Within r²SCAN, CaAg2Cl4 (Cmmm) is found to have a clamped-ion permittivity ε_∞ computed with the r2SCAN functional of 3.63.
the indium tin tantalum oxide InSn₂Ta₃O₁₀ (P4/mmm, #123) was studied in r²SCAN, where its clamped-ion permittivity ε_∞ computed with the r2SCAN functional equals 5.66.
CuZn2GaS4 (I-4) was studied in r²SCAN, where its clamped-ion permittivity ε_∞ computed with the r2SCAN functional equals 6.26.
Within r²SCAN, MgAl2Si2 (I-42d) is found to have a clamped-ion permittivity ε_∞ computed with the r2SCAN functional of 14.76.
Within r²SCAN, CaCuI3 (C2/m) is found to have a clamped-ion permittivity ε_∞ computed with the r2SCAN functional of 4.35.
Within r²SCAN, Na6ZrO5 (I4mm) is found to have a clamped-ion permittivity ε_∞ computed with the r2SCAN functional of 2.95.
Within r²SCAN, antifluorite Mg2Ge (Fm-3m) is found to have a clamped-ion permittivity ε_∞ computed with the r2SCAN functional of 13.03. Experiment gives Mg2Ge (Fm-3m) an electronic permittivity of 13.9.
Within r²SCAN, arsenolite (As4O6) (Fd-3m) is found to have a clamped-ion permittivity ε_∞ computed with the r2SCAN functional of 2.95.
Within r²SCAN, BeAl₃ZrO₁₂B₃ (R32, #155) is found to have a clamped-ion permittivity ε_∞ computed with the r2SCAN functional of 3.46.
Within r²SCAN, ordered Ba₀.₂₅Sr₀.₇₅HI (P4mm, #99) is found to have a clamped-ion permittivity ε_∞ computed with the r2SCAN functional of 4.20.
Within r²SCAN, CsAlO₂ (cesium aluminate) (Fd3̄m, #227) is found to have a clamped-ion permittivity ε_∞ computed with the r2SCAN functional of 3.08.
Within r²SCAN, Sr3CaSi2S8 (P1) is found to have a clamped-ion permittivity ε_∞ computed with the r2SCAN functional of 4.39.